Relaxed structures from a DFT study of Ti on Ga's site next to Zn on Ga's site in Ga2O3 (C2/m)

They can include metastable forms and reference structures, such as a clean host or a free molecule. Learned potentials proposed many of the starting structures, and made any amorphous part.

A periodic cell (Ga66O102TiZn, charge +1, net moment 1 μB), relaxed in HSE06:
170
Lattice="-3.3664 -4.563 -11.2802 -1.3865 -12.168 5.6401 -10.8923 6.084 -5.6401" pbc="T T T"
Ga -13.555 1.519 -15.258
O -13.116 -4.559 -13.483
O -13.115 -1.513 -13.487
O -13.102 1.523 -13.482
Ga -10.222 -3.024 -12.915
Ga -10.199 0.003 -12.937
O -9.215 -1.52 -12.633
O -9.263 -4.556 -12.425
Ga -13.46 -6.089 -12.34
Ga -13.462 -3.029 -12.341
Ga -13.438 0.007 -12.324
O -5.364 -4.534 -11.654
O -11.58 -6.068 -11.644
O -11.583 -3.03 -11.647
O -11.545 0.002 -11.643
O -7.368 -6.082 -11.006
O -13.599 -7.598 -10.917
O -13.648 -4.556 -10.92
O -7.431 -3.033 -10.918
O -13.607 -1.517 -10.913
Ga -11.812 -4.559 -10.273
Ga -11.719 -10.655 -10.233
Ga -11.712 -7.617 -10.234
Ga -5.561 -6.088 -10.246
Ga -5.543 -3.047 -10.236
Ga -11.712 -1.514 -10.237
Ga -11.716 1.523 -10.23
O -9.787 -4.495 -10.085
O -9.856 -7.662 -9.915
O -3.655 -6.083 -9.913
O -9.787 -1.506 -9.908
O -9.797 1.533 -9.915
Ga -8.84 -9.132 -9.687
Zn -8.741 -6.141 -9.689
Ga -8.737 -2.974 -9.626
Ga -8.813 0.022 -9.609
O -12.049 -12.175 -9.068
O -12.085 -9.138 -9.07
O -5.918 -7.602 -9.077
O -12.025 -6.062 -9.088
O -5.91 -4.566 -9.079
O -12.012 -3.054 -9.085
O -5.92 -1.531 -9.073
O -12.041 -0.003 -9.074
O -12.045 3.043 -9.076
O -8.386 -9.085 -7.858
O -8.354 -12.169 -7.84
O -8.381 -6.121 -7.779
O -8.365 -3.058 -7.849
O -8.339 -0.001 -7.839
Ga -5.462 -10.646 -7.306
Ga -11.621 -9.14 -7.307
Ga -5.429 -7.597 -7.312
Ga -11.61 -6.07 -7.311
Ga -5.452 -4.559 -7.304
Ga -11.586 -3.04 -7.299
Ga -5.456 -1.521 -7.299
Ga -11.588 -0.002 -7.297
Ga -11.571 3.034 -7.305
O -10.575 -4.568 -7.073
O -4.475 -12.165 -7.014
O -10.595 -10.637 -7.014
O -4.475 -9.126 -7.009
O -10.604 -7.606 -7.01
O -4.463 -6.076 -7.003
O -4.465 -3.039 -7.012
O -10.596 -1.524 -7.01
O -10.586 1.511 -7.016
O -10.585 4.556 -7.019
Ti -8.686 -7.588 -6.77
Ga -8.681 -13.7 -6.692
Ga -8.699 -10.678 -6.656
Ga -2.55 -3.038 -6.693
Ga -8.689 -1.51 -6.678
Ga -8.681 1.523 -6.679
Ga -8.689 -4.534 -6.634
O -6.796 -13.683 -6.009
O -6.817 -10.63 -6.015
O -12.938 -9.122 -6.003
O -6.811 -7.609 -6.031
O -12.932 -6.081 -6.013
O -6.807 -4.572 -6.007
O -6.802 -1.53 -5.998
O -6.795 1.517 -5.991
O -8.853 -12.164 -5.268
O -8.856 -9.111 -5.277
O -8.855 -6.097 -5.259
O -2.707 -4.561 -5.276
O -8.849 -3.038 -5.268
O -2.707 -1.517 -5.288
O -8.846 -0.005 -5.265
O -8.841 3.032 -5.268
Ga -6.966 -12.179 -4.587
Ga -6.966 -9.132 -4.58
Ga -13.102 -7.605 -4.591
Ga -6.957 -6.071 -4.571
Ga -6.951 -3.03 -4.577
Ga -6.961 0.003 -4.59
Ga -6.953 3.039 -4.584
O -5.031 -15.208 -4.267
O -5.058 -12.174 -4.271
O -5.06 -9.117 -4.275
O -11.185 -7.603 -4.283
O -5.05 -6.081 -4.274
O -11.176 -4.561 -4.302
O -5.044 -3.046 -4.284
O -11.189 -1.519 -4.271
O -5.056 -0.002 -4.25
O -11.185 1.522 -4.267
Ga -4.049 -13.685 -3.982
Ga -4.094 -10.645 -3.975
Ga -10.199 -9.117 -3.97
Ga -4.062 -7.602 -3.982
Ga -10.207 -6.084 -3.966
Ga -4.054 -4.563 -3.984
Ga -10.206 -3.039 -3.976
Ga -4.059 -1.524 -4.008
Ga -10.202 0.001 -3.979
Ga -10.196 3.043 -3.986
O -7.298 -10.652 -3.433
O -7.293 -7.601 -3.439
O -7.296 -4.551 -3.43
O -7.27 -1.505 -3.407
O -7.274 1.51 -3.41
O -3.591 -13.682 -2.208
O -3.602 -10.646 -2.211
O -9.724 -9.128 -2.203
O -3.597 -7.607 -2.21
O -9.736 -6.086 -2.203
O -3.598 -4.559 -2.211
O -9.733 -3.04 -2.209
O -3.605 -1.509 -2.242
O -3.634 1.5 -2.2
Ga -6.843 -10.647 -1.654
Ga -6.837 -7.604 -1.657
Ga -6.834 -4.56 -1.652
Ga -6.852 -1.533 -1.626
O -5.856 -12.169 -1.364
O -5.852 -9.127 -1.374
O -5.848 -6.083 -1.369
O -11.971 -4.552 -1.383
O -5.844 -3.038 -1.367
Ga -3.939 -12.166 -1.051
Ga -3.93 -6.081 -1.055
Ga -3.911 -3.027 -1.061
Ga -3.937 -9.124 -1.049
Ga -10.065 -7.608 -1.04
Ga -10.066 -4.564 -1.046
Ga -3.874 -0.023 -1.037
O -2.04 -9.134 -0.373
O -8.18 -7.61 -0.36
O -2.042 -6.092 -0.367
O -8.191 -4.576 -0.371
O -2.015 -3.07 -0.374
O -4.097 -10.652 0.361
O -4.095 -7.612 0.36
O -10.236 -6.092 0.363
O -4.092 -4.568 0.355
Ga -2.207 -10.645 1.041
Ga -2.211 -7.601 1.044
Ga -2.204 -4.56 1.037
O -6.427 -9.133 1.375
O -6.438 -6.106 1.383
Ga -5.442 -10.655 1.654
Ga -5.435 -7.615 1.659
O -2.528 -12.164 2.199
O -2.546 -9.128 2.2
O -2.556 -6.078 2.202
Ga -2.05 -12.167 3.97
Ga -2.086 -9.127 3.975

A periodic cell (Ga66O102TiZn), relaxed in HSE06:
170
Lattice="-3.3664 -4.563 -11.2802 -1.3865 -12.168 5.6401 -10.8923 6.084 -5.6401" pbc="T T T"
Ga -13.549 1.519 -15.257
O -13.103 -4.565 -13.483
O -13.1 -1.521 -13.483
O -13.086 1.526 -13.482
Ga -10.204 -3.044 -12.939
Ga -10.207 0.001 -12.949
O -9.222 -1.523 -12.655
O -9.223 -4.57 -12.642
Ga -13.453 -6.083 -12.328
Ga -13.436 -3.043 -12.326
Ga -13.426 0.003 -12.324
O -11.558 -6.085 -11.645
O -5.406 -4.577 -11.641
O -11.551 -3.049 -11.642
O -11.549 -0.005 -11.639
O -13.615 -7.603 -10.92
O -7.462 -6.094 -10.915
O -13.608 -4.567 -10.915
O -7.463 -3.071 -10.912
O -13.6 -1.521 -10.916
Ga -11.732 -7.6 -10.252
Ga -11.711 -10.654 -10.237
Ga -5.559 -6.082 -10.242
Ga -11.719 -4.56 -10.237
Ga -5.57 -3.044 -10.232
Ga -11.712 -1.521 -10.232
Ga -11.697 1.519 -10.234
O -9.816 -7.595 -9.933
O -3.646 -6.084 -9.907
O -9.803 -4.563 -9.898
O -9.807 -1.529 -9.898
O -9.776 1.523 -9.92
Ga -8.83 -9.121 -9.702
Ga -8.819 -6.081 -9.651
Ga -8.806 -3.041 -9.621
Ga -8.8 -0.012 -9.622
O -12.059 -12.176 -9.088
O -12.058 -9.115 -9.095
O -5.894 -7.598 -9.08
O -12.05 -6.086 -9.076
O -5.912 -4.572 -9.072
O -12.056 -3.044 -9.075
O -5.891 -1.536 -9.062
O -12.042 0.003 -9.073
O -12.04 3.038 -9.074
O -8.278 -12.272 -7.892
O -8.338 -8.963 -7.923
O -8.399 -6.106 -7.839
O -8.358 -3.047 -7.84
O -8.36 -0.002 -7.84
Ga -5.46 -13.69 -7.3
Ga -5.464 -10.645 -7.281
Ga -11.635 -9.143 -7.315
Ga -5.411 -7.599 -7.314
Ga -11.615 -6.074 -7.303
Ga -5.447 -4.56 -7.301
Ga -11.596 -3.04 -7.302
Ga -5.448 -1.522 -7.293
Ga -11.587 0 -7.297
Ga -11.583 3.042 -7.299
O -4.47 -12.169 -7.015
O -10.652 -10.636 -7.046
O -4.454 -9.127 -7.013
O -10.606 -7.61 -7.016
O -4.446 -6.073 -7.01
O -10.607 -4.568 -7.015
O -4.461 -3.044 -6.998
O -10.605 -1.524 -7.006
O -10.6 1.521 -7.009
O -10.598 4.565 -7.013
Ga -8.683 -13.693 -6.688
Zn -8.695 -10.716 -6.706
Ti -8.688 -7.653 -6.736
Ga -8.703 -4.537 -6.656
Ga -2.551 -3.04 -6.681
Ga -8.69 -1.515 -6.686
Ga -8.687 1.521 -6.69
O -6.781 -13.718 -5.992
O -6.76 -10.619 -5.955
O -12.945 -9.111 -5.997
O -6.792 -7.577 -6.044
O -12.94 -6.085 -6.003
O -6.803 -4.568 -6.014
O -6.799 -1.527 -6.001
O -6.803 1.517 -6.004
O -8.852 -6.064 -5.281
O -2.701 -4.559 -5.276
O -8.855 -3.039 -5.27
O -2.715 -1.517 -5.271
O -8.851 -0.004 -5.273
O -8.847 3.041 -5.281
O -8.835 -12.271 -5.233
O -8.843 -8.976 -5.243
Ga -6.975 -12.171 -4.596
Ga -6.953 -9.148 -4.585
Ga -13.107 -7.602 -4.585
Ga -6.95 -6.074 -4.593
Ga -6.957 -3.035 -4.594
Ga -6.964 0.001 -4.591
Ga -6.96 3.036 -4.596
O -5.039 -15.221 -4.263
O -5.052 -12.17 -4.258
O -5.04 -9.121 -4.264
O -11.194 -7.594 -4.276
O -5.037 -6.079 -4.28
O -11.183 -4.562 -4.279
O -5.045 -3.043 -4.269
O -11.188 -1.515 -4.269
O -5.052 -0.002 -4.267
O -11.177 1.524 -4.269
Ga -4.067 -13.691 -3.977
Ga -4.063 -10.65 -3.98
Ga -10.2 -9.112 -3.977
Ga -4.053 -7.603 -3.983
Ga -10.197 -6.08 -3.981
Ga -4.048 -4.56 -3.987
Ga -10.207 -3.037 -3.976
Ga -4.062 -1.519 -3.979
Ga -10.195 0.001 -3.977
Ga -10.184 3.042 -3.98
O -7.324 -10.648 -3.422
O -7.26 -7.596 -3.446
O -7.294 -4.558 -3.441
O -7.299 -1.523 -3.434
O -7.303 1.517 -3.433
O -3.6 -13.688 -2.202
O -3.597 -10.65 -2.205
O -9.739 -9.122 -2.204
O -3.592 -7.604 -2.21
O -9.732 -6.084 -2.21
O -3.591 -4.565 -2.213
O -9.739 -3.042 -2.205
O -3.599 -1.524 -2.205
O -3.603 1.498 -2.202
Ga -6.842 -10.646 -1.655
Ga -6.828 -7.602 -1.663
Ga -6.839 -4.562 -1.668
Ga -6.844 -1.524 -1.659
O -5.854 -12.165 -1.362
O -5.846 -9.127 -1.379
O -5.845 -6.077 -1.367
O -11.988 -4.564 -1.376
O -5.848 -3.043 -1.373
Ga -3.926 -6.088 -1.056
Ga -3.926 -3.045 -1.06
Ga -3.943 -12.166 -1.043
Ga -3.933 -9.126 -1.048
Ga -10.07 -7.603 -1.047
Ga -10.079 -4.565 -1.05
Ga -3.937 -0.004 -1.042
O -2.045 -9.128 -0.367
O -8.178 -7.601 -0.373
O -2.04 -6.08 -0.361
O -8.182 -4.564 -0.371
O -2.039 -3.042 -0.367
O -4.088 -4.559 0.344
O -4.099 -10.648 0.367
O -4.094 -7.603 0.352
O -10.233 -6.084 0.358
Ga -2.208 -10.645 1.047
Ga -2.196 -4.562 1.047
Ga -2.213 -7.599 1.056
O -6.439 -9.139 1.345
O -6.424 -6.094 1.384
Ga -5.446 -10.65 1.665
Ga -5.433 -7.631 1.662
O -2.546 -12.165 2.207
O -2.524 -9.129 2.199
O -2.548 -6.071 2.214
Ga -2.085 -12.168 3.982

A periodic cell (Ga66O102TiZn, charge -1, net moment 1 μB), relaxed in HSE06:
170
Lattice="-3.3664 -4.563 -11.2802 -1.3865 -12.168 5.6401 -10.8923 6.084 -5.6401" pbc="T T T"
Ga -13.569 1.508 -15.257
Ga -13.56 -1.525 -15.25
O -13.095 -4.575 -13.482
O -13.058 -1.563 -13.489
O -13.058 1.454 -13.509
Ga -10.201 -3.048 -12.945
Ga -10.216 -0.007 -12.941
O -9.209 -4.567 -12.662
O -9.219 -1.524 -12.662
Ga -13.437 -6.088 -12.32
Ga -13.438 -3.056 -12.32
Ga -13.449 -0.034 -12.334
O -5.41 -4.559 -11.689
O -11.539 -6.088 -11.645
O -11.535 -3.063 -11.64
O -11.542 -0.022 -11.634
O -13.595 -7.601 -10.918
O -7.47 -6.099 -10.938
O -13.596 -4.574 -10.912
O -7.472 -3.029 -10.944
O -13.584 -1.564 -10.899
Ga -11.717 -10.647 -10.229
Ga -11.704 -7.604 -10.227
Ga -5.58 -6.073 -10.221
Ga -11.692 -4.565 -10.236
Ga -5.572 -3.056 -10.23
Ga -11.702 -1.53 -10.229
Ga -11.717 1.509 -10.226
O -9.789 -7.606 -9.907
O -3.656 -6.098 -9.928
O -9.777 -4.566 -9.912
O -9.786 -1.529 -9.907
O -9.799 1.516 -9.902
Ga -8.807 -9.129 -9.618
Ga -8.79 -6.087 -9.62
Ga -8.786 -3.047 -9.619
Ga -8.809 -0.004 -9.618
O -5.944 -4.56 -9.159
O -12.038 -12.174 -9.082
O -12.044 -9.125 -9.068
O -5.918 -7.611 -9.072
O -12.024 -6.079 -9.076
O -12.027 -3.052 -9.069
O -5.921 -1.511 -9.09
O -12.033 -0.012 -9.064
O -12.057 3.043 -9.074
O -8.356 -12.172 -7.848
O -8.362 -9.133 -7.842
O -8.354 -6.088 -7.841
O -8.353 -3.037 -7.84
O -8.356 0.002 -7.841
Ga -5.452 -13.69 -7.301
Ga -5.454 -10.651 -7.301
Ga -11.586 -9.127 -7.292
Ga -5.435 -7.598 -7.294
Ga -11.578 -6.079 -7.298
Zn -5.483 -4.58 -7.304
Ga -11.575 -3.044 -7.294
Ga -5.475 -1.507 -7.311
Ga -11.589 0.002 -7.291
Ga -11.597 3.046 -7.298
O -4.462 -12.171 -7.014
O -10.609 -10.656 -7.012
O -4.458 -9.143 -7.014
O -10.601 -7.607 -7.011
O -4.412 -6.149 -6.985
O -10.586 -4.561 -7.002
O -4.447 -2.964 -7
O -10.602 -1.516 -7.001
O -10.605 1.527 -7.007
O -10.6 4.563 -7.019
Ga -8.691 -13.696 -6.69
Ga -8.695 -10.652 -6.685
Ga -8.686 -7.605 -6.682
Ga -8.665 -4.563 -6.677
Ti -2.593 -3.041 -6.693
Ga -8.69 -1.522 -6.676
Ga -8.691 1.524 -6.684
O -6.797 -13.689 -6.01
O -6.802 -10.651 -6.01
O -12.909 -9.122 -5.981
O -6.802 -7.619 -6.007
O -12.919 -6.06 -6.005
O -6.807 -1.505 -6.004
O -6.799 1.529 -6.011
O -6.862 -4.563 -5.916
O -8.856 -12.165 -5.281
O -8.859 -9.135 -5.277
O -8.873 -6.112 -5.27
O -2.696 -4.63 -5.252
O -8.87 -3.01 -5.267
O -2.695 -1.44 -5.259
O -8.854 0.012 -5.271
O -8.851 3.042 -5.275
Ga -6.962 -12.165 -4.602
Ga -6.962 -9.115 -4.604
Ga -13.098 -7.596 -4.591
Ga -6.971 -6.063 -4.597
Ga -6.964 -3.067 -4.595
Ga -6.959 -0.009 -4.599
Ga -6.959 3.037 -4.599
O -5.031 -15.205 -4.264
O -5.048 -12.16 -4.285
O -5.047 -9.124 -4.274
O -11.189 -7.606 -4.259
O -11.18 -4.556 -4.261
O -5.037 -3.046 -4.266
O -11.19 -1.514 -4.259
O -5.046 0.002 -4.281
O -11.186 1.519 -4.266
O -5.058 -6.09 -4.243
Ga -4.051 -13.676 -3.985
Ga -4.057 -10.643 -3.984
Ga -10.201 -9.128 -3.98
Ga -4.056 -7.604 -3.988
Ga -10.201 -6.084 -3.974
Ga -4.057 -4.575 -3.988
Ga -10.198 -3.033 -3.971
Ga -4.055 -1.518 -3.991
Ga -10.196 0.003 -3.974
O -7.302 -10.638 -3.445
O -7.304 -7.599 -3.439
O -7.325 -4.563 -3.395
O -7.287 -1.53 -3.439
O -7.287 1.514 -3.442
O -3.551 -13.614 -2.234
O -3.597 -10.622 -2.211
O -9.74 -9.125 -2.205
O -3.597 -7.598 -2.208
O -9.743 -6.083 -2.2
O -3.6 -4.563 -2.206
O -9.737 -3.042 -2.198
O -3.599 -1.523 -2.217
O -3.602 1.524 -2.223
Ga -6.843 -10.635 -1.671
Ga -6.843 -7.597 -1.668
Ga -6.831 -1.525 -1.664
Ga -6.837 -4.564 -1.642
O -5.857 -12.15 -1.388
O -5.853 -9.115 -1.378
O -5.85 -6.085 -1.356
O -11.983 -4.558 -1.368
O -5.847 -3.045 -1.364
Ga -3.934 -12.144 -1.053
Ga -3.933 -3.038 -1.051
Ga -3.924 0 -1.059
Ga -3.935 -9.112 -1.05
Ga -10.076 -7.605 -1.043
Ga -3.935 -6.078 -1.049
Ga -10.072 -4.563 -1.041
O -2.037 -9.116 -0.365
O -8.185 -7.603 -0.368
O -2.045 -6.082 -0.361
O -2.047 -3.046 -0.365
O -8.183 -4.564 -0.349
O -4.094 -10.625 0.355
O -4.097 -7.603 0.364
O -10.238 -6.084 0.363
O -4.098 -4.569 0.365
Ga -2.198 -10.64 1.037
Ga -2.207 -7.601 1.046
Ga -2.21 -4.556 1.052
O -6.431 -9.125 1.358
O -6.433 -6.084 1.373
Ga -5.443 -10.647 1.645
Ga -5.446 -7.606 1.657
O -2.525 -12.154 2.2
O -2.54 -9.123 2.203
O -2.551 -6.084 2.205
Ga -2.075 -12.163 3.972

A periodic cell (Ga66O102TiZn, charge +1, net moment 1 μB), relaxed in DD-r2SCAN (26.5% exact exchange):
170
Lattice="-3.3153 -4.5262 -11.2031 -1.3831 -12.0698 5.6015 -10.7797 6.0349 -5.6015" pbc="T T T"
Ga -13.397 1.507 -15.153
O -12.961 -4.522 -13.39
O -12.958 -1.501 -13.395
O -12.947 1.511 -13.39
Ga -10.086 -0.001 -12.85
Ga -10.094 -3.014 -12.832
O -9.104 -1.51 -12.551
O -9.137 -4.522 -12.382
Ga -13.309 -6.039 -12.256
Ga -13.309 -3.004 -12.257
Ga -13.288 0.007 -12.239
O -11.44 -6.01 -11.555
O -5.3 -4.498 -11.572
O -11.44 -3.018 -11.557
O -11.413 -0.002 -11.559
O -7.287 -6.033 -10.937
O -13.513 -4.52 -10.851
O -13.455 -7.534 -10.847
O -7.351 -3.012 -10.848
O -13.46 -1.508 -10.844
Ga -11.593 -10.568 -10.164
Ga -11.584 -7.552 -10.166
Ga -5.495 -6.036 -10.182
Ga -11.706 -4.522 -10.199
Ga -5.476 -3.025 -10.173
Ga -11.582 -1.504 -10.168
Ga -11.591 1.51 -10.161
O -9.685 -4.457 -9.908
O -9.745 -7.598 -9.838
O -3.608 -6.033 -9.84
O -9.677 -1.493 -9.832
O -9.692 1.524 -9.846
Ga -8.735 -9.061 -9.617
Zn -8.611 -6.109 -9.605
Ga -8.605 -2.926 -9.538
Ga -8.709 0.028 -9.542
O -11.93 -12.075 -9.007
O -11.964 -9.063 -9.01
O -5.86 -7.537 -9.014
O -11.913 -6.013 -9.024
O -5.852 -4.529 -9.016
O -11.9 -3.028 -9.02
O -5.866 -1.523 -9.013
O -11.918 -0.004 -9.012
O -11.924 3.018 -9.015
O -8.254 -12.07 -7.789
O -8.284 -9.019 -7.804
O -8.252 -3.025 -7.779
O -8.241 0.001 -7.785
O -8.269 -6.064 -7.717
Ga -5.403 -10.56 -7.255
Ga -11.507 -9.068 -7.26
Ga -5.37 -7.535 -7.263
Ga -11.496 -6.02 -7.262
Ga -5.395 -4.522 -7.254
Ga -5.401 -1.509 -7.251
Ga -11.457 3.011 -7.256
Ga -11.472 -3.013 -7.25
Ga -11.472 -0.001 -7.247
O -4.419 -12.067 -6.969
O -10.484 -10.552 -6.97
O -4.418 -9.052 -6.965
O -10.497 -7.544 -6.965
O -4.407 -6.026 -6.958
O -10.458 -4.53 -7.04
O -4.41 -3.014 -6.969
O -10.482 -1.511 -6.965
O -10.474 1.5 -6.971
O -10.475 4.522 -6.974
Ga -8.588 -13.59 -6.65
Ti -8.592 -7.528 -6.714
Ga -8.605 -10.593 -6.615
Ga -8.593 -4.496 -6.583
Ga -2.515 -3.013 -6.646
Ga -8.595 -1.491 -6.622
Ga -8.587 1.513 -6.632
O -6.722 -13.573 -5.964
O -6.741 -10.545 -5.969
O -12.805 -9.049 -5.959
O -6.729 -7.549 -5.981
O -12.798 -6.029 -5.968
O -6.728 -4.535 -5.957
O -6.725 -1.514 -5.951
O -6.721 1.506 -5.947
O -2.675 -1.504 -5.258
O -8.766 -12.066 -5.237
O -8.767 -9.038 -5.243
O -8.767 -6.045 -5.223
O -2.676 -4.526 -5.244
O -8.761 -3.014 -5.232
O -8.759 -0.003 -5.232
O -8.754 3.01 -5.237
Ga -6.898 -12.083 -4.557
Ga -12.974 -7.543 -4.561
Ga -6.889 0.003 -4.555
Ga -6.884 3.014 -4.553
Ga -6.894 -9.059 -4.547
Ga -6.882 -6.021 -4.537
Ga -6.88 -3.005 -4.542
O -11.076 -7.539 -4.251
O -11.066 -4.522 -4.273
O -4.991 -3.023 -4.252
O -4.98 -15.085 -4.235
O -5.01 -12.08 -4.239
O -5.008 -9.043 -4.243
O -4.994 -6.034 -4.241
O -11.079 -1.505 -4.238
O -5 -0.002 -4.225
O -11.076 1.511 -4.233
Ga -4 -13.576 -3.955
Ga -4.008 -7.542 -3.955
Ga -4.004 -4.527 -3.956
Ga -4.009 -1.512 -3.98
Ga -10.089 3.02 -3.957
Ga -4.053 -10.561 -3.947
Ga -10.094 -9.041 -3.941
Ga -10.103 -6.032 -3.935
Ga -10.099 -3.012 -3.945
Ga -10.095 0.003 -3.949
O -7.233 -10.567 -3.41
O -7.227 -7.54 -3.414
O -7.23 -4.516 -3.404
O -7.209 -1.495 -3.386
O -7.214 1.501 -3.389
O -3.545 -13.571 -2.194
O -3.558 -10.561 -2.198
O -9.623 -9.052 -2.188
O -3.551 -7.546 -2.195
O -9.634 -6.035 -2.187
O -3.55 -4.525 -2.196
O -9.63 -3.015 -2.192
O -3.546 -1.503 -2.232
O -3.577 1.492 -2.189
Ga -6.783 -10.561 -1.642
Ga -6.776 -7.542 -1.645
Ga -6.772 -4.521 -1.64
Ga -6.776 -1.51 -1.619
O -5.798 -12.072 -1.363
O -5.794 -9.054 -1.369
O -5.79 -6.033 -1.362
O -11.857 -4.516 -1.377
O -5.784 -3.013 -1.36
Ga -3.872 -3.003 -1.056
Ga -3.9 -12.068 -1.043
Ga -3.898 -9.051 -1.042
Ga -9.97 -7.545 -1.031
Ga -3.89 -6.033 -1.047
Ga -9.97 -4.526 -1.036
Ga -3.857 -0.025 -1.044
O -2.018 -9.06 -0.366
O -8.102 -7.547 -0.354
O -2.02 -6.043 -0.359
O -8.111 -4.537 -0.363
O -1.994 -3.044 -0.366
O -4.057 -4.531 0.349
O -4.063 -10.565 0.353
O -4.061 -7.55 0.353
O -10.145 -6.041 0.357
Ga -2.191 -10.557 1.033
Ga -2.194 -7.538 1.037
Ga -2.189 -4.522 1.031
O -6.373 -9.059 1.367
O -6.383 -6.057 1.375
Ga -5.389 -10.568 1.643
Ga -5.383 -7.555 1.646
O -2.516 -12.065 2.183
O -2.534 -9.052 2.185
O -2.545 -6.028 2.189
Ga -2.05 -12.068 3.943
Ga -2.081 -9.053 3.948

A periodic cell (Ga66O102TiZn), relaxed in DD-r2SCAN (26.5% exact exchange):
170
Lattice="-3.3153 -4.5262 -11.2031 -1.3831 -12.0698 5.6015 -10.7797 6.0349 -5.6015" pbc="T T T"
Ga -13.39 1.507 -15.152
O -12.948 -4.528 -13.392
O -12.947 -1.508 -13.391
O -12.931 1.514 -13.39
Ga -10.091 -3.019 -12.851
Ga -10.093 0 -12.86
O -9.112 -4.533 -12.559
O -9.111 -1.512 -12.571
Ga -13.304 -6.034 -12.244
Ga -13.287 -3.019 -12.241
Ga -13.276 0.004 -12.239
O -11.426 -6.035 -11.562
O -5.333 -4.54 -11.557
O -11.42 -3.023 -11.559
O -11.418 -0.005 -11.555
O -13.47 -7.542 -10.849
O -7.375 -6.045 -10.845
O -13.464 -4.529 -10.845
O -7.377 -3.045 -10.841
O -13.457 -1.508 -10.845
Ga -11.585 -10.568 -10.166
Ga -11.605 -7.538 -10.182
Ga -5.491 -6.032 -10.172
Ga -11.593 -4.522 -10.168
Ga -5.502 -3.019 -10.162
Ga -11.586 -1.508 -10.162
Ga -11.573 1.507 -10.164
O -9.708 -7.534 -9.859
O -3.597 -6.035 -9.836
O -9.697 -4.524 -9.83
O -9.701 -1.516 -9.828
O -9.672 1.51 -9.848
Ga -8.726 -9.049 -9.631
Ga -8.716 -6.03 -9.586
Ga -8.702 -3.015 -9.555
Ga -8.697 -0.011 -9.557
O -11.939 -12.078 -9.025
O -11.939 -9.041 -9.033
O -5.832 -7.536 -9.017
O -11.93 -6.036 -9.015
O -5.85 -4.535 -9.009
O -11.936 -3.019 -9.013
O -5.829 -1.523 -9
O -11.923 0.003 -9.01
O -11.92 3.014 -9.011
O -8.234 -8.9 -7.867
O -8.177 -12.174 -7.838
O -8.295 -6.05 -7.789
O -8.259 -3.02 -7.788
O -8.26 -0.001 -7.787
Ga -5.402 -13.58 -7.251
Ga -11.521 -9.069 -7.266
Ga -5.35 -7.538 -7.264
Ga -11.502 -6.022 -7.255
Ga -5.388 -4.523 -7.251
Ga -11.48 -3.015 -7.253
Ga -5.407 -10.561 -7.232
Ga -5.39 -1.509 -7.243
Ga -11.471 0.001 -7.248
Ga -11.468 3.018 -7.249
O -4.414 -12.071 -6.971
O -10.54 -10.549 -7
O -4.398 -9.055 -6.967
O -10.498 -7.547 -6.973
O -4.39 -6.023 -6.964
O -10.494 -4.53 -6.97
O -4.405 -3.019 -6.953
O -10.492 -1.511 -6.961
O -10.487 1.509 -6.964
O -10.485 4.528 -6.967
Zn -8.6 -10.627 -6.661
Ti -8.594 -7.588 -6.687
Ga -8.588 -13.582 -6.64
Ga -8.608 -4.498 -6.614
Ga -2.515 -3.015 -6.634
Ga -8.596 -1.502 -6.64
Ga -8.593 1.509 -6.643
O -12.812 -9.036 -5.951
O -6.71 -7.515 -5.995
O -12.807 -6.035 -5.958
O -6.727 -4.53 -5.969
O -6.723 -1.514 -5.956
O -6.726 1.505 -5.959
O -6.704 -13.607 -5.947
O -6.681 -10.535 -5.909
O -8.746 -12.171 -5.202
O -8.753 -8.91 -5.209
O -8.762 -6.015 -5.248
O -2.67 -4.522 -5.243
O -8.766 -3.014 -5.239
O -2.684 -1.504 -5.238
O -8.762 -0.003 -5.241
O -8.758 3.016 -5.248
Ga -6.902 -12.072 -4.566
Ga -6.881 -9.075 -4.552
Ga -12.978 -7.541 -4.554
Ga -6.876 -6.025 -4.56
Ga -6.886 -3.01 -4.563
Ga -6.893 0.001 -4.56
Ga -6.889 3.012 -4.565
O -4.987 -15.098 -4.23
O -4.999 -12.072 -4.225
O -4.987 -9.047 -4.23
O -11.083 -7.533 -4.244
O -4.984 -6.029 -4.246
O -11.072 -4.525 -4.247
O -4.993 -3.018 -4.237
O -11.078 -1.503 -4.238
O -4.999 -0.001 -4.235
O -11.067 1.512 -4.237
Ga -4.013 -10.564 -3.953
Ga -4.003 -7.541 -3.954
Ga -10.09 -6.031 -3.951
Ga -3.998 -4.522 -3.958
Ga -4.013 -1.506 -3.951
Ga -10.077 3.018 -3.952
Ga -4.017 -13.58 -3.95
Ga -10.094 -9.04 -3.948
Ga -10.099 -3.013 -3.949
Ga -10.088 0.001 -3.95
O -7.256 -10.563 -3.397
O -7.194 -7.535 -3.421
O -7.228 -4.521 -3.417
O -7.233 -1.51 -3.41
O -7.238 1.505 -3.409
O -3.554 -13.577 -2.187
O -3.551 -10.564 -2.19
O -9.636 -9.048 -2.189
O -3.547 -7.542 -2.194
O -9.628 -6.034 -2.194
O -3.546 -4.528 -2.197
O -9.635 -3.017 -2.19
O -3.553 -1.512 -2.19
O -3.556 1.486 -2.187
Ga -6.767 -7.54 -1.651
Ga -6.778 -4.525 -1.656
Ga -6.78 -10.56 -1.643
Ga -6.782 -1.512 -1.649
O -5.794 -12.067 -1.354
O -5.787 -9.053 -1.371
O -5.786 -6.028 -1.36
O -11.87 -4.527 -1.37
O -5.79 -3.018 -1.365
Ga -3.887 -3.019 -1.051
Ga -3.903 -12.067 -1.035
Ga -3.893 -9.052 -1.04
Ga -9.972 -7.542 -1.039
Ga -3.886 -6.038 -1.047
Ga -9.98 -4.527 -1.041
Ga -3.897 -0.003 -1.035
O -2.023 -9.054 -0.361
O -8.099 -7.539 -0.366
O -2.019 -6.031 -0.354
O -8.102 -4.527 -0.364
O -2.017 -3.017 -0.36
O -4.059 -7.541 0.347
O -4.054 -4.522 0.34
O -4.064 -10.561 0.361
O -10.14 -6.035 0.352
Ga -2.191 -10.559 1.039
Ga -2.196 -7.538 1.048
Ga -2.18 -4.524 1.04
O -6.383 -9.065 1.34
O -6.369 -6.046 1.377
Ga -5.393 -10.563 1.655
Ga -5.381 -7.568 1.651
O -2.533 -12.067 2.192
O -2.512 -9.056 2.183
O -2.536 -6.022 2.198
Ga -2.078 -12.069 3.955
